Calculated properties

Calculations on cleavage along the (100) plane of orthorhombic ZrSi₂ in Cmcm (C49 phase with c < a < b, cleaved so that one atomic plane's atoms go partly to each side, leaving 1 Zr and 1 Si per cell on top of one surface and 1 Zr and 3 Si per cell on the other) with RPBE on rescaled r²SCAN geometries (remark: not checked against measurements; this cut was chosen for its relaxed work, and a flat one may break fewer bonds) yield an unrelaxed work of separation (both surfaces combined) of 3.74 J/m2 and a maximum traction under rigid separation (estimated at the r2SCAN peak-traction opening) of 23.3 GPa.
Calculations on cleavage along the (10-10) plane of hexagonal Cd in P6₃/mmc (cut across the 1.71 Å interlayer gap) with RPBE on rescaled r²SCAN geometries (remark: not checked against measurements) yield an unrelaxed work of separation (both surfaces combined) of 0.702 J/m2 and a maximum traction under rigid separation (estimated at the r2SCAN peak-traction opening) of 5.21 GPa.
With PBEsol on rescaled r²SCAN geometries, we obtain for cleavage along the (111) plane of cubic SrTiO₃ in Pm-3m (cubic perovskite, asymmetric cleavage splitting one layer's atoms between the two halves, one face O-terminated, the other Sr+O-terminated) (remark: not checked against measurements; in r2SCAN the structure is unstable, or nearly so, even before it's strained; may depend on the slab's thickness; this cut was chosen for its relaxed work, and a flat one may break fewer bonds) an unrelaxed work of separation (both surfaces combined) of 5.15 J/m2.
Calculations on cleavage along the (01-12) plane of hexagonal SiC in P6₃mc (4H polytype, a corrugated cut whose sides interlock by 0.10 Å, with C outermost on one side and Si on the other) with PBEsol on rescaled r²SCAN geometries (remark: not checked against measurements; may be of another magnetic state; may depend on the slab's thickness) yield an unrelaxed work of separation (both surfaces combined) of 8.82 J/m2.